Calculations on an ultrathin sheet of Sn₂O₃ [C2/m] (2 layers) with rVV10 yield a computed band gap of 1.3 eV.
With PBEsol, we obtain for Sn₂PbBa₃O₉ [P3̄m1] a DOS within ~0.4 eV of E_F of 0.292 states/eV per atom.
Calculations on Fe replacing Ir (FeIr) in Ir₃Ti₂Zr₃ [P6₃/mcm] (16.7% Fe) with PBEsol yield a DOS within ~0.4 eV of E_F of 0.995 states/eV per atom.
Calculations on vanadium replacing Hf (next to 5 Hf, 4 Rh and 4 Zr) in ordered Hf₁.₅Zr₀.₅Rh [P4mm] (1 in 12) with r2SCAN yield a lattice constant a of 3.242 Å, a lattice parameter c of 10.52 Å, an average distance from the dopant site to its 13 nearest neighbors of 3.017 Å and a change in average atomic volume of -1.720 %.
With r2SCAN, we obtain for a (010)-oriented surface of Sn₃InIr₂Ca₂ [Cm] (10.8 Å film) a DOS within ~0.2 eV of E_F of 0.551 states/eV per atom.
With HSE06, we obtain for W replacing Ti (WTi) in Ti₄N₅ [I4/m] (1 in 16) a DOS within ~0.4 eV of E_F of 0.200 states/eV per atom.
Calculations on the (110) surface of La3NPBi [P21/m] (7.7 Å film) with SOGGA yield a computed band gap of 0.6 eV.
Calculations on Pd₃CoSe₆ [R3̄] with r²SCAN+rVV10 yield an E_f of -0.3 eV per atom.
With r2SCAN, we obtain for BaGe2 [Pnma] a lattice constant a of 9.173 Å, a unit cell dimension b of 6.849 Å and a lattice parameter c of 11.70 Å.
Calculations on a (100)-oriented surface of ordered Cd₀.₆Zn₀.₄S [C2] (17.9 Å film) with HISS yield a computed band gap of 2.5 eV.
Calculations on CsRb3Cd4O2Se4 [P1] with r2SCAN yield a mean atomic volume of 28 Å³ per atom.
With LDA, we obtain for SnGe₆ [P1̄] a computed HOMO-LUMO gap of 0.000 eV.
With PBEsol+SOC, we obtain for the (110) surface of HfCrFeAl [F-43m] (4.3 Å film) a surface energy γ of 2.2 J m⁻².
Calculations on a neutral vacant P site (VP) (site 2 of 2) in PtCaP [Pmc2₁] (24-atom cell) with r²SCAN+D3(BJ) yield a computed HOMO-LUMO gap of 0.000 eV.
Calculations on Ru₂BaGe₂ [Fddd] with HSE06 (remark: doubtful: it includes the strain energy of another functional's geometry) yield an E_f of -0.6 eV per atom.
Calculations on In replacing Al (InAl) (next to 9 Al and 3 Ni) in AlNi [P3̄m1] (1 in 27) with r2SCAN (remark: doubtful) yield an electron spin polarization in an energy window around E_F of -38.35 % and a maximum local spin moment of 0.898 μB.